Within SevenNet-0+D3(BJ) (machine-learned potential), As2BGa2Sb (#44) is found to have a Voigt–Reuss–Hill shear modulus of 24.69 GPa, a modulus of elasticity (Hill average) of 66.91 GPa, a VRH Poisson's ratio of 0.355, a v_L (polycrystal) of 4.387 km/s, a transverse elastic wave velocity in the polycrystal of 2.079 km/s and a θ_D from elastic constants of 254.7 K.
Po3Se (Im-3m) was studied in PET-MAD-S 1.6 (machine-learned potential), where its Voigt–Reuss–Hill shear modulus equals 8.37 GPa, its modulus of elasticity (Hill average) equals 23.82 GPa, its highest zone-center phonon frequency of the computed cell equals 96.45 cm⁻¹, its mixing energy relative to Po and Se in the Pm-3m structure equals 7.435 meV per atom, its VRH Poisson's ratio equals 0.424 and its v_L (polycrystal) equals 2.677 km/s.
Within MACE-MPA-0 (machine-learned potential), Ti6Bi2P (P-62m) is found to have a Voigt–Reuss–Hill shear modulus of 56.79 GPa, a modulus of elasticity (Hill average) of 145.9 GPa, an elastic stiffness coefficient c11 of 211.9 GPa, an elastic stiffness coefficient c12 of 93.53 GPa, an elastic stiffness coefficient c13 of 83.99 GPa and an elastic stiffness coefficient c33 of 119.7 GPa.
Al2As6B2GaIn (#6) was studied in PET-OMat-S (machine-learned potential), where its Voigt–Reuss–Hill shear modulus equals 44.28 GPa, its modulus of elasticity (Hill average) equals 110.2 GPa, its highest zone-center phonon frequency of the computed cell equals 578.5 cm⁻¹, its ΔE_mix vs. Pm InAlBAs3 and Pm GaAlBAs3 equals 3.496 meV per atom, its VRH Poisson's ratio equals 0.244 and its theoretical Vickers hardness (H_v, empirical model) equals 6.687 GPa.
Within SevenNet-0 (machine-learned potential), V3Ni2Ir (C2/m) is found to have a Voigt–Reuss–Hill shear modulus of 48.50 GPa, a modulus of elasticity (Hill average) of 132.5 GPa, a highest zone-center phonon frequency of the computed cell of 209.8 cm⁻¹, a ΔE_mix vs. P4/mmm VIr and P4/mmm VNi of 11.39 meV per atom, a VRH Poisson's ratio of 0.366 and a v_L (polycrystal) of 4.746 km/s.
Cr4NiV5 (#123) was studied in PET-OMat-S (machine-learned potential), where its Voigt–Reuss–Hill shear modulus equals 42.23 GPa, its modulus of elasticity (Hill average) equals 118.4 GPa, its elastic stiffness coefficient c11 equals 321.8 GPa, its elastic stiffness coefficient c12 equals 147.5 GPa, its elastic stiffness coefficient c13 equals 138.9 GPa and its elastic stiffness coefficient c33 equals 318.8 GPa.
Fe2O6Sr (#162) was studied in DFT (PBEsol) (remark: not the ground state), where its Voigt–Reuss–Hill shear modulus equals 46.41 GPa, its modulus of elasticity (Hill average) equals 122.5 GPa, its elastic stiffness coefficient c11 equals 213.2 GPa, its elastic stiffness coefficient c12 equals 98.12 GPa, its elastic stiffness coefficient c13 equals 72.63 GPa and its elastic stiffness coefficient c33 equals 138.2 GPa.
Within MACE-MPA-0 (machine-learned potential), Hf5Mn2Ru4Sc (#139) is found to have a Voigt–Reuss–Hill shear modulus of 91.42 GPa, a modulus of elasticity (Hill average) of 230.5 GPa, a highest zone-center phonon frequency of the computed cell of 263.0 cm⁻¹, a ΔE_mix vs. P4/mmm Sc3MnRu2 and P4/mmm Hf3MnRu2 of -15.59 meV per atom, a VRH Poisson's ratio of 0.261 and a v_L (polycrystal) of 4.829 km/s.
Within hybrid DFT (HSE06), chalcopyrite zinc silicon phosphide (#122) is found to have a Voigt–Reuss–Hill shear modulus of 57.82 GPa, a modulus of elasticity (Hill average) of 143.4 GPa, an elastic stiffness coefficient c11 of 146.3 GPa, an elastic stiffness coefficient c12 of 61.16 GPa, an elastic stiffness coefficient c13 of 67.30 GPa and an elastic stiffness coefficient c33 of 144.2 GPa.
Within EAM (force field), Co4NiCu (P3m1) is found to have a Voigt–Reuss–Hill shear modulus of 65.28 GPa, a modulus of elasticity (Hill average) of 173.3 GPa, an elastic stiffness coefficient c11 of 261.4 GPa, an elastic stiffness coefficient c12 of 142.6 GPa, an elastic stiffness coefficient c13 of 97.68 GPa and an elastic stiffness coefficient c33 of 306.9 GPa.
CsRbHCl (R3m) was studied in SevenNet-l3i5 (machine-learned potential), where its Voigt–Reuss–Hill shear modulus equals 6.29 GPa, its modulus of elasticity (Hill average) equals 12.94 GPa, its elastic stiffness coefficient c11 equals 15.97 GPa, its elastic stiffness coefficient c12 equals 2.87 GPa, its elastic stiffness coefficient c13 equals -0.12 GPa and its elastic stiffness coefficient c33 equals 7.64 GPa.
Within SevenNet-0+D3(BJ) (machine-learned potential), sodium hexachloropalladate(IV) (#148) is found to have a Voigt–Reuss–Hill shear modulus of 5.71 GPa, a modulus of elasticity (Hill average) of 15.46 GPa, an elastic stiffness coefficient c11 of 31.77 GPa, an elastic stiffness coefficient c12 of 16.51 GPa, an elastic stiffness coefficient c13 of 11.10 GPa and an elastic stiffness coefficient c33 of 23.01 GPa.
Within SevenNet-l3i5 (machine-learned potential), Ag3Pt2Sc3 (#189) is found to have a Voigt–Reuss–Hill shear modulus of 32.43 GPa, a modulus of elasticity (Hill average) of 88.16 GPa, an elastic stiffness coefficient c11 of 160.9 GPa, an elastic stiffness coefficient c12 of 90.51 GPa, an elastic stiffness coefficient c13 of 79.33 GPa and an elastic stiffness coefficient c33 of 130.0 GPa.
Within PET-MAD-S 1.6 (machine-learned potential), IrScSn (#189) is found to have a Voigt–Reuss–Hill shear modulus of 58.25 GPa, a modulus of elasticity (Hill average) of 151.5 GPa, an elastic stiffness coefficient c11 of 239.9 GPa, an elastic stiffness coefficient c12 of 107.7 GPa, an elastic stiffness coefficient c13 of 103.7 GPa and an elastic stiffness coefficient c33 of 118.7 GPa.
Within SevenNet-l3i5 (machine-learned potential), GeMgO8Si2Zn (#8) is found to have a Voigt–Reuss–Hill shear modulus of 56.87 GPa, a modulus of elasticity (Hill average) of 142.4 GPa, a highest zone-center phonon frequency of the computed cell of 989.5 cm⁻¹, a ΔE_mix vs. C2/m Zn2GeSi2O8 and C2/m Mg2GeSi2O8 of 1.326 meV per atom, a VRH Poisson's ratio of 0.252 and a v_L (polycrystal) of 6.560 km/s.
GaAl2In2BP6 (Cm) was studied in PET-MAD-S 1.6+D3(BJ) (machine-learned potential), where its Voigt–Reuss–Hill shear modulus equals 47.01 GPa, its modulus of elasticity (Hill average) equals 119.0 GPa, its highest zone-center phonon frequency of the computed cell equals 657.1 cm⁻¹, its VRH Poisson's ratio equals 0.266, its theoretical Vickers hardness (H_v, empirical model) equals 7.098 GPa and its v_L (polycrystal) equals 6.245 km/s.
S4SnZr (#15) was studied in PET-OMat-S+D3(BJ) (machine-learned potential), where its Voigt–Reuss–Hill shear modulus equals 22.93 GPa, its modulus of elasticity (Hill average) equals 57.72 GPa and its VRH Poisson's ratio equals 0.259.
Co8Ga (#139) was studied in PET-OMat-S (machine-learned potential), where its Voigt–Reuss–Hill shear modulus equals 84.41 GPa, its modulus of elasticity (Hill average) equals 217.0 GPa, its elastic stiffness coefficient c11 equals 296.6 GPa, its elastic stiffness coefficient c12 equals 79.26 GPa, its elastic stiffness coefficient c13 equals 131.7 GPa and its elastic stiffness coefficient c33 equals 239.2 GPa.
Within PET-OMat-S (machine-learned potential), Co4CuHg3S8 (#166) is found to have a Voigt–Reuss–Hill shear modulus of 23.74 GPa, a modulus of elasticity (Hill average) of 64.46 GPa, an elastic stiffness coefficient c11 of 114.4 GPa, an elastic stiffness coefficient c12 of 46.16 GPa, an elastic stiffness coefficient c13 of 46.09 GPa and an elastic stiffness coefficient c33 of 188.0 GPa.
B2C2Sr (#127) was studied in PET-OMat-S (machine-learned potential), where its Voigt–Reuss–Hill shear modulus equals 87.23 GPa, its modulus of elasticity (Hill average) equals 211.8 GPa, its elastic stiffness coefficient c11 equals 351.4 GPa, its elastic stiffness coefficient c12 equals 169.6 GPa, its elastic stiffness coefficient c13 equals 18.15 GPa and its elastic stiffness coefficient c33 equals 155.1 GPa.
HfVO4 (C2/m) was studied in DFT (PBEsol), where its Voigt–Reuss–Hill shear modulus equals 51.27 GPa, its modulus of elasticity (Hill average) equals 138.2 GPa, its largest atomic spin magnetic moment equals 0.754 Bohr magnetons, its VRH Poisson's ratio equals 0.348, its v_L (polycrystal) equals 5.897 km/s and its transverse elastic wave velocity in the polycrystal equals 2.847 km/s.
Within MACE-MPA-0 (machine-learned potential), CoCu2Pd6 (#71) is found to have a Voigt–Reuss–Hill shear modulus of 49.58 GPa, a modulus of elasticity (Hill average) of 134.2 GPa, a highest zone-center phonon frequency of the computed cell of 192.2 cm⁻¹, a ΔE_mix vs. I4/mmm CoPd8 and I4/mmm CoCu8 of -44.15 meV per atom, a VRH Poisson's ratio of 0.353 and a v_L (polycrystal) of 4.540 km/s.
Ag4BiIn2Sb (#38) was studied in PET-OMAD-S (machine-learned potential), where its Voigt–Reuss–Hill shear modulus equals 14.60 GPa, its modulus of elasticity (Hill average) equals 40.86 GPa, its highest zone-center phonon frequency of the computed cell equals 147.8 cm⁻¹, its VRH Poisson's ratio equals 0.399, its v_L (polycrystal) equals 3.011 km/s and its transverse elastic wave velocity in the polycrystal equals 1.234 km/s.
Within DFT (PBEsol), ordered AlAs0.75Sb0.25 (#8) is found to have a Voigt–Reuss–Hill shear modulus of 34.86 GPa, a modulus of elasticity (Hill average) of 89.00 GPa, a VRH Poisson's ratio of 0.276 and a theoretical Vickers hardness (H_v, empirical model) of 5.264 GPa.